| compound | system | functional | remark | ⁹¹Zr principal hyperfine coupling constant of smallest magnitude [MHz] | ⁹¹Zr principal hyperfine coupling constant of intermediate magnitude [MHz] | A(⁹¹Zr) principal value (largest in magnitude) [MHz] |
|---|---|---|---|---|---|---|
| monoclinic ZrO2 | Ag_Zr, charge 0, spin 1/2, about C1 symmetry, nucleus: Zr with 7 O at 2.08 to 2.18 Å, 2.08 Å from the atom with the most spin | HSE06 | a lower, rearranged state exists; the isotropic part is numerically unsure by about 3 MHz; the isotropic part lacks core polarization | 12.7 | 13.8 | 14.5 |